Relaxed structures from a DFT study of Ar at the Σ17 (410)[001] symmetric tilt grain boundary in fcc Cu

They can include metastable forms and reference structures, such as a clean host or a free molecule. Learned potentials proposed many of the starting structures, and made any amorphous part.

A periodic cell (ArCu161), relaxed in r2SCAN with the first 27 atoms held:
162
Lattice="5.3635 -7.3714 0 5.3635 7.3714 0 0 0 23.923" pbc="T T T"
Cu 3.576 -4.219 0
Cu 7.151 -4.219 0
Cu 1.788 -2.368 0
Cu 5.363 -2.368 0
Cu 8.939 -2.368 0
Cu 3.576 -0.563 0
Cu 7.151 -0.563 0
Cu 5.363 3.152 0
Cu 5.363 6.808 0
Cu 5.363 -5.794 1.153
Cu 3.576 1.577 1.153
Cu 7.151 1.577 1.153
Cu 1.788 -0.205 1.53
Cu 5.363 -0.205 1.53
Cu 8.939 -0.205 1.53
Cu 3.576 -2.046 1.851
Cu 7.151 -2.046 1.851
Cu 5.363 5.325 1.851
Cu 3.576 -2.046 22.072
Cu 7.151 -2.046 22.072
Cu 5.363 5.325 22.072
Cu 1.788 -0.205 22.393
Cu 5.363 -0.205 22.393
Cu 8.939 -0.205 22.393
Cu 5.363 -5.794 22.77
Cu 3.576 1.577 22.77
Cu 7.151 1.577 22.77
Cu 5.364 -3.659 2.179
Cu 3.577 3.712 2.179
Cu 7.15 3.713 2.179
Cu 1.789 2.013 2.715
Cu 5.364 2.01 2.717
Cu 8.938 2.011 2.716
Cu 5.364 -7.176 3.188
Cu 3.578 0.195 3.188
Cu 7.152 0.19 3.185
Cu 5.366 -1.554 3.593
Cu 8.942 -1.554 3.592
Cu 1.789 -1.548 3.599
Cu 3.574 -3.252 4.004
Cu 7.155 -3.254 3.999
Cu 5.368 4.119 4.005
Cu 5.361 -4.963 4.407
Cu 3.583 2.407 4.408
Cu 7.154 2.401 4.407
Cu 5.371 0.649 4.86
Cu 8.938 0.648 4.86
Cu 1.791 0.666 4.859
Cu 3.587 -1.093 5.316
Cu 7.157 -1.101 5.315
Cu 5.361 6.279 5.317
Cu 5.369 -2.826 5.738
Cu 3.581 4.546 5.738
Cu 7.156 4.547 5.746
Cu 3.57 -4.554 6.147
Cu 7.157 -4.535 6.146
Cu 5.383 2.817 6.147
Cu 5.354 -6.265 6.563
Cu 3.597 1.106 6.563
Cu 7.159 1.079 6.565
Cu 5.376 -0.657 7.037
Cu 8.943 -0.656 7.038
Cu 1.796 -0.626 6.984
Cu 3.594 -2.404 7.46
Cu 7.159 -2.371 7.466
Cu 5.364 4.969 7.46
Cu 5.332 -4.111 7.88
Cu 7.161 3.233 7.901
Cu 3.625 3.26 7.879
Cu 5.412 1.532 8.306
Cu 8.907 1.532 8.308
Cu 1.797 1.566 8.265
Cu 3.59 -0.191 8.691
Cu 7.16 -0.209 8.742
Cu 5.37 7.179 8.691
Cu 1.801 -1.986 9.041
Cu 5.311 -2.006 9.241
Cu 9.011 -2.007 9.242
Cu 7.161 -3.677 9.503
Cu 3.534 -3.695 9.762
Cu 5.427 3.678 9.758
Cu 5.297 -5.373 9.985
Cu 3.662 2.002 9.985
Cu 7.16 2.003 10.101
Cu 1.799 0.304 10.32
Cu 5.341 0.175 10.435
Cu 8.981 0.171 10.436
Cu 7.16 -1.567 10.771
Cu 3.333 -1.509 10.779
Cu 5.631 5.861 10.779
Cu 5.05 -2.848 11.742
Cu 3.909 4.525 11.73
Cu 5.406 -6.8 11.968
Cu 7.161 0.532 11.959
Cu 3.552 0.573 11.968
Cu 5.35 2.335 11.962
Cu 8.97 2.331 11.964
Ar 7.163 -4.434 12.063
Cu 7.162 4.142 12.093
Cu 3.529 -1.563 13.136
Cu 7.16 -1.592 13.137
Cu 5.423 5.807 13.137
Cu 5.364 0.17 13.494
Cu 8.955 0.17 13.495
Cu 1.794 0.147 13.577
Cu 7.159 2.015 13.822
Cu 5.315 -5.466 13.986
Cu 3.641 1.907 13.985
Cu 3.601 -3.739 14.156
Cu 5.354 3.634 14.157
Cu 7.156 -3.713 14.501
Cu 1.796 -2.07 14.747
Cu 5.359 -2.028 14.72
Cu 8.956 -2.029 14.724
Cu 3.594 -0.256 15.229
Cu 7.158 -0.231 15.188
Cu 5.359 7.116 15.23
Cu 5.414 1.503 15.63
Cu 8.902 1.505 15.629
Cu 1.797 1.488 15.653
Cu 7.157 3.213 16.017
Cu 5.326 -4.152 16.06
Cu 3.628 3.219 16.058
Cu 3.577 -2.44 16.438
Cu 5.375 4.933 16.439
Cu 7.157 -2.389 16.498
Cu 1.794 -0.691 16.901
Cu 5.371 -0.679 16.902
Cu 8.942 -0.677 16.903
Cu 5.359 -6.304 17.358
Cu 3.591 1.066 17.357
Cu 7.156 1.058 17.364
Cu 3.565 -4.577 17.783
Cu 7.157 -4.568 17.774
Cu 5.383 2.795 17.783
Cu 5.357 -2.848 18.189
Cu 3.589 4.524 18.189
Cu 7.155 4.519 18.179
Cu 3.578 -1.12 18.6
Cu 7.154 -1.115 18.622
Cu 5.369 6.253 18.6
Cu 1.79 0.634 19.049
Cu 5.366 0.631 19.067
Cu 8.942 0.631 19.067
Cu 5.364 -4.984 19.511
Cu 3.579 2.387 19.511
Cu 7.154 2.384 19.523
Cu 3.573 -3.266 19.924
Cu 7.152 -3.267 19.921
Cu 5.369 4.106 19.923
Cu 1.789 -1.561 20.325
Cu 5.36 -1.564 20.331
Cu 8.944 -1.564 20.331
Cu 5.367 -7.188 20.733
Cu 3.574 0.183 20.733
Cu 7.153 0.181 20.742
Cu 1.788 2 21.199
Cu 5.363 2.003 21.205
Cu 8.941 2.003 21.207
Cu 5.365 -3.664 21.742
Cu 3.575 3.708 21.742
Cu 7.151 3.709 21.744

A periodic cell (ArCu161), relaxed in r2SCAN with the first 27 atoms held:
162
Lattice="5.3635 -7.3714 0 5.3635 7.3714 0 0 0 23.923" pbc="T T T"
Cu 3.576 -4.219 0
Cu 7.151 -4.219 0
Cu 1.788 -2.368 0
Cu 5.363 -2.368 0
Cu 8.939 -2.368 0
Cu 3.576 -0.563 0
Cu 7.151 -0.563 0
Cu 5.363 3.152 0
Cu 5.363 6.808 0
Cu 5.363 -5.794 1.153
Cu 3.576 1.577 1.153
Cu 7.151 1.577 1.153
Cu 1.788 -0.205 1.53
Cu 5.363 -0.205 1.53
Cu 8.939 -0.205 1.53
Cu 3.576 -2.046 1.851
Cu 7.151 -2.046 1.851
Cu 5.363 5.325 1.851
Cu 3.576 -2.046 22.072
Cu 7.151 -2.046 22.072
Cu 5.363 5.325 22.072
Cu 1.788 -0.205 22.393
Cu 5.363 -0.205 22.393
Cu 8.939 -0.205 22.393
Cu 5.363 -5.794 22.77
Cu 3.576 1.577 22.77
Cu 7.151 1.577 22.77
Cu 5.365 -3.663 2.172
Cu 3.581 3.711 2.172
Cu 7.153 3.712 2.175
Cu 1.792 2.007 2.712
Cu 5.369 2.008 2.71
Cu 8.941 2.005 2.717
Cu 5.367 -7.181 3.188
Cu 3.581 0.186 3.182
Cu 7.16 0.183 3.18
Cu 1.793 -1.553 3.594
Cu 5.372 -1.563 3.576
Cu 8.951 -1.559 3.592
Cu 3.577 -3.259 3.993
Cu 7.168 -3.262 3.985
Cu 5.376 4.114 4.001
Cu 5.37 -4.971 4.398
Cu 3.597 2.392 4.393
Cu 7.155 2.389 4.4
Cu 5.383 0.627 4.847
Cu 8.939 0.638 4.863
Cu 1.806 0.654 4.853
Cu 3.601 -1.106 5.301
Cu 7.166 -1.122 5.304
Cu 5.373 6.271 5.318
Cu 5.384 -2.832 5.703
Cu 3.598 4.526 5.731
Cu 7.167 4.535 5.732
Cu 3.568 -4.564 6.123
Cu 7.189 -4.548 6.113
Cu 5.389 2.796 6.138
Cu 5.37 -6.277 6.544
Cu 3.635 1.082 6.551
Cu 7.143 1.056 6.568
Cu 5.403 -0.693 7.026
Cu 8.938 -0.688 7.02
Cu 1.829 -0.644 6.976
Cu 3.606 -2.414 7.445
Cu 5.387 4.942 7.442
Cu 7.19 -2.417 7.478
Cu 5.369 -4.09 7.787
Cu 3.648 3.24 7.895
Cu 7.16 3.223 7.881
Cu 8.884 1.492 8.248
Cu 1.862 1.558 8.209
Cu 5.399 1.517 8.344
Cu 5.387 7.142 8.637
Cu 3.669 -0.22 8.684
Cu 7.148 -0.276 8.757
Cu 1.823 -1.99 9.055
Cu 9.053 -2.045 9.221
Cu 5.351 -2.053 9.252
Cu 7.153 -3.746 9.588
Cu 5.318 -5.397 9.717
Cu 3.552 -3.73 9.68
Cu 5.505 3.674 9.754
Cu 7.179 1.924 10.046
Cu 3.633 2.102 10.117
Cu 1.9 0.237 10.191
Cu 8.995 0.143 10.386
Cu 5.355 0.116 10.485
Cu 7.264 -1.686 10.802
Cu 3.407 -1.594 10.797
Cu 5.599 5.953 10.765
Cu 4.171 4.38 11.784
Cu 5.27 -2.792 11.857
Cu 8.605 2.631 11.942
Ar 5.749 -5.894 11.976
Cu 7.529 -4.031 12.013
Cu 7.229 0.481 11.957
Cu 3.497 0.574 11.961
Cu 5.424 2.249 11.956
Cu 6.927 4.348 12.158
Cu 7.206 -1.695 13.13
Cu 3.506 -1.599 13.131
Cu 5.346 5.944 13.162
Cu 5.354 0.136 13.445
Cu 8.917 0.194 13.58
Cu 1.84 0.137 13.683
Cu 3.563 2.032 13.836
Cu 7.123 1.981 13.851
Cu 5.351 3.669 14.145
Cu 5.293 -5.419 14.225
Cu 3.538 -3.741 14.226
Cu 7.121 -3.751 14.395
Cu 5.344 -2.052 14.704
Cu 1.753 -2.042 14.759
Cu 8.948 -2.015 14.771
Cu 7.102 -0.255 15.188
Cu 3.631 -0.234 15.222
Cu 5.343 7.124 15.287
Cu 5.36 1.519 15.584
Cu 1.833 1.509 15.694
Cu 8.844 1.508 15.689
Cu 3.609 3.228 16.037
Cu 7.109 3.226 16.027
Cu 5.333 -4.098 16.146
Cu 3.552 -2.424 16.448
Cu 7.147 -2.407 16.484
Cu 5.355 4.936 16.466
Cu 1.797 -0.679 16.913
Cu 5.358 -0.69 16.907
Cu 8.908 -0.675 16.927
Cu 5.35 -6.287 17.375
Cu 3.6 1.069 17.368
Cu 7.109 1.063 17.366
Cu 3.537 -4.563 17.804
Cu 7.165 -4.56 17.8
Cu 5.359 2.795 17.787
Cu 5.348 -2.834 18.221
Cu 3.576 4.527 18.193
Cu 7.137 4.525 18.186
Cu 3.57 -1.117 18.615
Cu 7.139 -1.115 18.629
Cu 5.357 6.265 18.602
Cu 1.788 0.64 19.057
Cu 5.357 0.628 19.08
Cu 8.925 0.64 19.066
Cu 5.355 -4.978 19.52
Cu 3.578 2.39 19.526
Cu 7.135 2.388 19.529
Cu 3.559 -3.262 19.934
Cu 7.151 -3.262 19.932
Cu 5.36 4.113 19.925
Cu 1.779 -1.558 20.328
Cu 5.357 -1.563 20.346
Cu 8.939 -1.558 20.331
Cu 5.36 -7.184 20.734
Cu 3.569 0.184 20.739
Cu 7.149 0.185 20.746
Cu 1.786 2.004 21.205
Cu 5.36 2.008 21.214
Cu 8.936 2.004 21.208
Cu 5.361 -3.664 21.748
Cu 3.575 3.71 21.749
Cu 7.147 3.711 21.75

A slab (ArCu162), relaxed in r2SCAN with the first 27 atoms held:
163
Lattice="5.3635 -7.3714 0 5.3635 7.3714 0 0 0 35.94" pbc="T T F"
Cu 3.577 -2.036 16.774
Cu 7.152 -2.036 16.774
Cu 5.364 5.335 16.774
Cu 1.789 -0.191 17.088
Cu 5.364 -0.191 17.088
Cu 8.94 -0.191 17.088
Cu 5.364 -5.777 17.466
Cu 3.577 1.594 17.466
Cu 7.152 1.594 17.466
Cu 3.577 -4.198 18.611
Cu 7.152 -4.198 18.611
Cu 1.789 -2.352 18.621
Cu 5.364 -2.352 18.621
Cu 8.94 -2.352 18.621
Cu 3.577 -0.542 18.62
Cu 7.152 -0.542 18.62
Cu 5.364 3.173 18.611
Cu 5.364 6.829 18.62
Cu 5.364 -5.769 19.77
Cu 3.577 1.602 19.77
Cu 7.152 1.602 19.77
Cu 1.789 -0.186 20.148
Cu 5.364 -0.186 20.148
Cu 8.94 -0.186 20.148
Cu 3.577 -2.028 20.471
Cu 7.152 -2.028 20.471
Cu 5.364 5.343 20.471
Ar 5.71 -2.103 3.804
Cu 5.375 -6.65 6.473
Cu 3.587 0.721 6.474
Cu 7.162 0.721 6.473
Cu 1.8 2.408 6.862
Cu 5.375 2.408 6.861
Cu 8.95 2.408 6.861
Cu 5.374 -3.244 7.256
Cu 3.586 4.128 7.257
Cu 7.162 4.128 7.256
Cu 3.586 -1.517 7.62
Cu 7.164 -1.517 7.621
Cu 5.375 5.854 7.618
Cu 1.798 0.188 8.033
Cu 5.374 0.189 8.034
Cu 8.95 0.189 8.033
Cu 5.374 -5.395 8.53
Cu 3.587 1.976 8.531
Cu 7.162 1.976 8.531
Cu 3.587 -3.641 8.947
Cu 7.162 -3.641 8.947
Cu 5.375 3.73 8.948
Cu 1.799 -1.916 9.367
Cu 5.375 -1.917 9.367
Cu 8.952 -1.916 9.368
Cu 3.586 -0.195 9.806
Cu 7.162 -0.195 9.807
Cu 5.375 7.176 9.806
Cu 1.798 1.533 10.245
Cu 5.374 1.534 10.246
Cu 8.95 1.533 10.245
Cu 5.375 -4.102 10.679
Cu 3.587 3.27 10.679
Cu 7.163 3.27 10.678
Cu 3.586 -2.369 11.11
Cu 7.162 -2.369 11.111
Cu 5.374 5.002 11.111
Cu 1.797 -0.636 11.544
Cu 5.372 -0.636 11.544
Cu 8.948 -0.636 11.544
Cu 5.371 -6.271 11.99
Cu 3.583 1.101 11.99
Cu 7.159 1.101 11.99
Cu 3.583 -4.54 12.421
Cu 7.159 -4.54 12.421
Cu 5.371 2.832 12.421
Cu 5.37 -2.813 12.842
Cu 3.582 4.559 12.842
Cu 7.157 4.559 12.842
Cu 3.581 -1.081 13.274
Cu 7.156 -1.081 13.274
Cu 5.369 6.29 13.274
Cu 1.792 0.662 13.716
Cu 5.368 0.662 13.716
Cu 8.943 0.662 13.716
Cu 5.368 -4.96 14.172
Cu 3.58 2.411 14.172
Cu 7.155 2.411 14.172
Cu 3.579 -3.241 14.591
Cu 7.154 -3.241 14.59
Cu 5.367 4.131 14.591
Cu 1.791 -1.538 15.008
Cu 5.367 -1.538 15.008
Cu 8.942 -1.538 15.008
Cu 5.366 -7.165 15.417
Cu 3.578 0.206 15.417
Cu 7.154 0.206 15.417
Cu 1.79 2.018 15.879
Cu 5.366 2.017 15.878
Cu 8.941 2.018 15.879
Cu 5.365 -3.649 16.42
Cu 3.577 3.723 16.419
Cu 7.153 3.723 16.42
Cu 5.364 -3.642 20.821
Cu 3.576 3.729 20.821
Cu 7.152 3.73 20.821
Cu 1.789 2.025 21.355
Cu 5.365 2.025 21.355
Cu 8.941 2.025 21.355
Cu 5.365 -7.158 21.819
Cu 3.577 0.213 21.819
Cu 7.153 0.213 21.819
Cu 1.789 -1.532 22.236
Cu 5.365 -1.532 22.236
Cu 8.94 -1.532 22.236
Cu 3.577 -3.234 22.648
Cu 7.152 -3.234 22.648
Cu 5.364 4.138 22.648
Cu 5.365 -4.95 23.063
Cu 3.577 2.421 23.063
Cu 7.153 2.421 23.063
Cu 1.791 0.673 23.514
Cu 5.366 0.673 23.514
Cu 8.942 0.673 23.514
Cu 3.579 -1.072 23.967
Cu 7.155 -1.072 23.967
Cu 5.367 6.299 23.967
Cu 5.368 -2.804 24.403
Cu 3.581 4.567 24.403
Cu 7.156 4.567 24.403
Cu 3.582 -4.525 24.815
Cu 7.157 -4.525 24.815
Cu 5.369 2.846 24.815
Cu 5.37 -6.253 25.242
Cu 3.582 1.118 25.242
Cu 7.157 1.119 25.242
Cu 1.794 -0.625 25.691
Cu 5.37 -0.625 25.691
Cu 8.946 -0.625 25.691
Cu 3.583 -2.361 26.14
Cu 7.158 -2.361 26.14
Cu 5.37 5.011 26.14
Cu 5.37 -4.079 26.572
Cu 3.583 3.292 26.572
Cu 7.158 3.292 26.572
Cu 1.794 1.574 26.98
Cu 5.37 1.574 26.98
Cu 8.945 1.574 26.98
Cu 3.582 -0.177 27.396
Cu 7.157 -0.177 27.396
Cu 5.37 7.194 27.396
Cu 1.794 -1.97 27.902
Cu 5.369 -1.97 27.902
Cu 8.945 -1.97 27.902
Cu 3.582 -3.679 28.322
Cu 7.158 -3.679 28.322
Cu 5.37 3.693 28.322
Cu 5.369 -5.403 28.678
Cu 3.581 1.968 28.678
Cu 7.157 1.968 28.678
Cu 1.794 0.255 29.067
Cu 5.37 0.255 29.067
Cu 8.946 0.255 29.067
Cu 3.582 -1.431 29.455
Cu 7.157 -1.431 29.455
Cu 5.369 5.94 29.455

A slab (ArCu162), relaxed in r2SCAN with the first 27 atoms held:
163
Lattice="5.3635 -7.3714 0 5.3635 7.3714 0 0 0 35.94" pbc="T T F"
Cu 3.577 -2.036 16.774
Cu 7.152 -2.036 16.774
Cu 5.364 5.335 16.774
Cu 1.789 -0.191 17.088
Cu 5.364 -0.191 17.088
Cu 8.94 -0.191 17.088
Cu 5.364 -5.777 17.466
Cu 3.577 1.594 17.466
Cu 7.152 1.594 17.466
Cu 3.577 -4.198 18.611
Cu 7.152 -4.198 18.611
Cu 1.789 -2.352 18.621
Cu 5.364 -2.352 18.621
Cu 8.94 -2.352 18.621
Cu 3.577 -0.542 18.62
Cu 7.152 -0.542 18.62
Cu 5.364 3.173 18.611
Cu 5.364 6.829 18.62
Cu 5.364 -5.769 19.77
Cu 3.577 1.602 19.77
Cu 7.152 1.602 19.77
Cu 1.789 -0.186 20.148
Cu 5.364 -0.186 20.148
Cu 8.94 -0.186 20.148
Cu 3.577 -2.028 20.471
Cu 7.152 -2.028 20.471
Cu 5.364 5.343 20.471
Cu 5.374 -6.65 6.474
Cu 3.586 0.721 6.474
Cu 7.162 0.721 6.474
Cu 1.798 2.409 6.862
Cu 5.374 2.409 6.862
Cu 8.95 2.409 6.862
Cu 5.373 -3.243 7.257
Cu 3.586 4.128 7.257
Cu 7.161 4.128 7.257
Cu 3.586 -1.517 7.618
Cu 7.162 -1.517 7.618
Cu 5.374 5.854 7.618
Cu 1.798 0.188 8.033
Cu 5.374 0.188 8.033
Cu 8.949 0.188 8.033
Cu 5.374 -5.395 8.531
Cu 3.586 1.977 8.531
Cu 7.161 1.976 8.531
Cu 3.586 -3.641 8.948
Cu 7.162 -3.641 8.948
Cu 5.374 3.73 8.948
Cu 1.799 -1.916 9.367
Cu 5.375 -1.916 9.367
Cu 8.951 -1.916 9.367
Cu 3.586 -0.196 9.806
Cu 7.162 -0.196 9.806
Cu 5.374 7.176 9.806
Cu 1.798 1.533 10.245
Cu 5.374 1.533 10.245
Cu 8.949 1.533 10.245
Cu 5.374 -4.102 10.679
Cu 3.586 3.27 10.679
Cu 7.162 3.27 10.679
Cu 3.586 -2.369 11.111
Cu 7.161 -2.369 11.111
Cu 5.374 5.002 11.111
Cu 1.796 -0.636 11.544
Cu 5.372 -0.636 11.544
Cu 8.948 -0.636 11.544
Cu 5.371 -6.271 11.99
Cu 3.583 1.101 11.99
Cu 7.158 1.101 11.99
Cu 3.583 -4.54 12.421
Cu 7.158 -4.54 12.421
Cu 5.37 2.831 12.421
Cu 5.369 -2.813 12.842
Cu 3.581 4.559 12.842
Cu 7.157 4.559 12.842
Cu 3.58 -1.081 13.274
Cu 7.156 -1.081 13.274
Cu 5.368 6.29 13.274
Cu 1.792 0.662 13.716
Cu 5.367 0.662 13.716
Cu 8.943 0.662 13.716
Cu 5.367 -4.96 14.172
Cu 3.58 2.411 14.172
Cu 7.155 2.411 14.172
Cu 3.579 -3.241 14.591
Cu 7.154 -3.241 14.591
Cu 5.366 4.131 14.59
Cu 1.791 -1.538 15.008
Cu 5.366 -1.538 15.008
Cu 8.942 -1.538 15.008
Cu 5.366 -7.165 15.417
Cu 3.578 0.206 15.417
Cu 7.154 0.206 15.417
Cu 1.79 2.018 15.879
Cu 5.365 2.018 15.878
Cu 8.941 2.018 15.879
Cu 5.365 -3.649 16.42
Cu 3.577 3.723 16.419
Cu 7.153 3.723 16.42
Cu 5.364 -3.642 20.821
Cu 3.576 3.729 20.821
Cu 7.152 3.73 20.821
Cu 1.789 2.025 21.355
Cu 5.365 2.025 21.355
Cu 8.941 2.025 21.355
Cu 5.365 -7.158 21.819
Cu 3.577 0.213 21.819
Cu 7.152 0.213 21.819
Cu 1.789 -1.532 22.236
Cu 5.365 -1.532 22.236
Cu 8.94 -1.532 22.236
Cu 3.577 -3.234 22.648
Cu 7.152 -3.234 22.648
Cu 5.364 4.138 22.648
Cu 5.365 -4.951 23.063
Cu 3.577 2.421 23.063
Cu 7.153 2.421 23.063
Cu 1.791 0.673 23.514
Cu 5.366 0.673 23.514
Cu 8.942 0.673 23.514
Cu 3.58 -1.072 23.967
Cu 7.155 -1.072 23.967
Cu 5.367 6.299 23.967
Cu 5.368 -2.805 24.403
Cu 3.581 4.567 24.403
Cu 7.156 4.567 24.403
Cu 3.582 -4.525 24.815
Cu 7.157 -4.525 24.815
Cu 5.37 2.846 24.815
Cu 5.37 -6.253 25.242
Cu 3.582 1.118 25.243
Cu 7.158 1.118 25.242
Cu 1.794 -0.624 25.691
Cu 5.37 -0.624 25.691
Cu 8.946 -0.625 25.691
Cu 3.582 -2.36 26.14
Cu 7.158 -2.361 26.14
Cu 5.37 5.011 26.14
Cu 5.37 -4.079 26.573
Cu 3.583 3.292 26.572
Cu 7.158 3.292 26.572
Cu 1.794 1.574 26.98
Cu 5.369 1.574 26.98
Cu 8.945 1.574 26.98
Cu 3.582 -0.178 27.397
Cu 7.157 -0.178 27.397
Cu 5.37 7.194 27.397
Cu 1.794 -1.97 27.903
Cu 5.369 -1.97 27.902
Cu 8.945 -1.97 27.903
Cu 3.581 -3.678 28.32
Cu 7.159 -3.678 28.32
Cu 5.37 3.693 28.322
Cu 5.37 -5.403 28.679
Cu 3.582 1.968 28.678
Cu 7.157 1.968 28.678
Cu 1.795 0.254 29.067
Cu 5.37 0.254 29.067
Cu 8.945 0.254 29.067
Cu 3.582 -1.432 29.455
Cu 7.157 -1.432 29.455
Cu 5.37 5.94 29.455
Ar 5.261 -4.392 32.124

A slab (ArCu162), relaxed in r2SCAN with the first 27 atoms held:
163
Lattice="5.3635 -7.3714 0 5.3635 7.3714 0 0 0 35.94" pbc="T T F"
Cu 3.577 -2.036 16.774
Cu 7.152 -2.036 16.774
Cu 5.364 5.335 16.774
Cu 1.789 -0.191 17.088
Cu 5.364 -0.191 17.088
Cu 8.94 -0.191 17.088
Cu 5.364 -5.777 17.466
Cu 3.577 1.594 17.466
Cu 7.152 1.594 17.466
Cu 3.577 -4.198 18.611
Cu 7.152 -4.198 18.611
Cu 1.789 -2.352 18.621
Cu 5.364 -2.352 18.621
Cu 8.94 -2.352 18.621
Cu 3.577 -0.542 18.62
Cu 7.152 -0.542 18.62
Cu 5.364 3.173 18.611
Cu 5.364 6.829 18.62
Cu 5.364 -5.769 19.77
Cu 3.577 1.602 19.77
Cu 7.152 1.602 19.77
Cu 1.789 -0.186 20.148
Cu 5.364 -0.186 20.148
Cu 8.94 -0.186 20.148
Cu 3.577 -2.028 20.471
Cu 7.152 -2.028 20.471
Cu 5.364 5.343 20.471
Cu 5.374 -6.651 6.474
Cu 3.586 0.721 6.474
Cu 7.162 0.721 6.474
Cu 1.798 2.408 6.862
Cu 5.374 2.408 6.862
Cu 8.95 2.408 6.862
Cu 5.373 -3.243 7.257
Cu 3.586 4.128 7.257
Cu 7.161 4.128 7.257
Cu 3.586 -1.517 7.619
Cu 7.162 -1.517 7.618
Cu 5.374 5.854 7.618
Cu 1.798 0.188 8.033
Cu 5.374 0.188 8.033
Cu 8.949 0.188 8.033
Cu 5.374 -5.395 8.531
Cu 3.586 1.976 8.531
Cu 7.161 1.976 8.531
Cu 3.586 -3.641 8.948
Cu 7.162 -3.641 8.948
Cu 5.374 3.73 8.948
Cu 1.799 -1.916 9.367
Cu 5.375 -1.916 9.367
Cu 8.951 -1.916 9.367
Cu 3.586 -0.196 9.806
Cu 7.162 -0.196 9.806
Cu 5.374 7.176 9.806
Cu 1.798 1.533 10.245
Cu 5.374 1.533 10.245
Cu 8.949 1.533 10.245
Cu 5.374 -4.102 10.679
Cu 3.586 3.27 10.679
Cu 7.162 3.27 10.679
Cu 3.586 -2.369 11.111
Cu 7.161 -2.369 11.111
Cu 5.374 5.002 11.111
Cu 1.796 -0.636 11.544
Cu 5.372 -0.636 11.544
Cu 8.948 -0.636 11.544
Cu 5.371 -6.271 11.99
Cu 3.583 1.101 11.99
Cu 7.158 1.101 11.99
Cu 3.583 -4.54 12.421
Cu 7.158 -4.54 12.421
Cu 5.37 2.831 12.421
Cu 5.369 -2.813 12.842
Cu 3.581 4.559 12.842
Cu 7.157 4.559 12.842
Cu 3.58 -1.081 13.274
Cu 7.156 -1.081 13.274
Cu 5.368 6.29 13.274
Cu 1.792 0.662 13.716
Cu 5.367 0.662 13.716
Cu 8.943 0.662 13.716
Cu 5.367 -4.96 14.172
Cu 3.58 2.411 14.172
Cu 7.155 2.411 14.172
Cu 3.579 -3.241 14.591
Cu 7.154 -3.241 14.591
Cu 5.366 4.131 14.591
Cu 1.791 -1.538 15.008
Cu 5.366 -1.538 15.008
Cu 8.942 -1.538 15.008
Cu 5.366 -7.165 15.417
Cu 3.578 0.206 15.417
Cu 7.154 0.206 15.417
Cu 1.79 2.018 15.879
Cu 5.365 2.017 15.878
Cu 8.941 2.018 15.879
Cu 5.365 -3.649 16.42
Cu 3.577 3.723 16.419
Cu 7.153 3.723 16.42
Cu 5.364 -3.642 20.821
Cu 3.576 3.729 20.821
Cu 7.152 3.73 20.821
Cu 1.789 2.025 21.355
Cu 5.365 2.025 21.355
Cu 8.941 2.025 21.355
Cu 5.365 -7.158 21.819
Cu 3.577 0.213 21.819
Cu 7.153 0.213 21.819
Cu 1.789 -1.532 22.236
Cu 5.365 -1.532 22.236
Cu 8.94 -1.532 22.236
Cu 3.577 -3.234 22.648
Cu 7.152 -3.234 22.648
Cu 5.364 4.138 22.648
Cu 5.365 -4.95 23.063
Cu 3.577 2.421 23.063
Cu 7.153 2.421 23.063
Cu 1.791 0.673 23.514
Cu 5.366 0.674 23.514
Cu 8.942 0.673 23.514
Cu 3.579 -1.072 23.967
Cu 7.155 -1.072 23.967
Cu 5.367 6.299 23.967
Cu 5.368 -2.804 24.403
Cu 3.581 4.567 24.403
Cu 7.156 4.567 24.403
Cu 3.582 -4.525 24.815
Cu 7.157 -4.525 24.815
Cu 5.37 2.846 24.815
Cu 5.37 -6.253 25.242
Cu 3.582 1.119 25.243
Cu 7.158 1.119 25.243
Cu 1.794 -0.624 25.691
Cu 5.37 -0.624 25.69
Cu 8.946 -0.624 25.691
Cu 3.582 -2.36 26.14
Cu 7.158 -2.36 26.14
Cu 5.37 5.011 26.14
Cu 5.37 -4.079 26.573
Cu 3.583 3.292 26.572
Cu 7.158 3.292 26.572
Cu 1.794 1.574 26.98
Cu 5.37 1.574 26.98
Cu 8.945 1.574 26.98
Cu 3.582 -0.177 27.397
Cu 7.157 -0.177 27.397
Cu 5.37 7.194 27.397
Cu 1.794 -1.97 27.903
Cu 5.369 -1.969 27.901
Cu 8.945 -1.97 27.903
Cu 3.581 -3.678 28.32
Cu 7.159 -3.678 28.32
Cu 5.37 3.693 28.322
Cu 5.369 -5.403 28.679
Cu 3.582 1.969 28.678
Cu 7.157 1.969 28.678
Cu 1.795 0.255 29.068
Cu 5.37 0.255 29.067
Cu 8.945 0.255 29.067
Cu 3.582 -1.431 29.455
Cu 7.157 -1.431 29.455
Cu 5.369 5.941 29.456
Ar 5.314 -4.115 32.121
